Formula & Symmetry & Method & Calculated band gap including spin-orbit coupling [eV] \\
\hline
PdHf$_2$Sb & P2$_1$/m & r2SCAN & 0.00 \\
Pd7Ge2Bi & I4/mmm & r2SCAN & 0.00 \\
Y$_8$SiTe$_3$S$_3$ & R$\bar{3}$m & r2SCAN+rVV10 & 0.00 \\
Ru$_4$Nb$_5$Ta & C2/m & r2SCAN & 0.00 \\
AuIrHfSc & P4mm & r2SCAN & 0.00 \\
YLaSb$_2$ & R$\bar{3}$m & HSE06 & 0.00 \\
NpMn$_2$Li$_3$S$_6$ & C2/m & r2SCAN & 0.00 \\
BiY$_3$Li$_4$Se$_8$ & R$\bar{3}$m & HSE06 & 2.13 \\
PtY$_2$Si & P2$_1$/m & r2SCAN & 0.00 \\
Pt8Si & I4/mmm & r2SCAN & 0.00 \\
Ba4IrCuZn2 & P-6m2 & r2SCAN+rVV10 & 0.00 \\
OsU$_3$Cs$_2$O$_{12}$ & R$\bar{3}$m & r2SCAN & 0.00 \\
CrPtCuO$_6$ & C2/c & r2SCAN+U & 0.00 \\
Au$_3$AgMg$_4$ & R$\bar{3}$m & r2SCAN & 0.00 \\
Ag3SbTe4 & C2/m & HSE06 & 0.00 \\
Sn$_4$AuIr$_2$ & R$\bar{3}$m & r2SCAN & 0.00 \\